DFT results

[r²SCAN+rVV10] NaCl-type MgO–BeO superlattice with (110) orientation, 2 cation planes alternating with 2, P1 cell under zero external stress (remark: not checked against measurements; the rock-salt cell is probably only metastable): effective coordination number of Be = 3, largest displacement of Be from its ideal site = 1.12 Å, largest displacement of O from its ideal site = 0.37 Å
[r²SCAN+rVV10] 16-formula-unit anatase TiO₂ cell containing 1 Be_Ti and 1 oxygen vacancy (V_O), lowest in energy of the arrangements tried, cell shape and volume relaxed, space group P1 (remark: not checked against measurements): effective coordination number of Be = 3, largest displacement of Be from its ideal site = 0.78 Å, largest displacement of O from its ideal site = 0.45 Å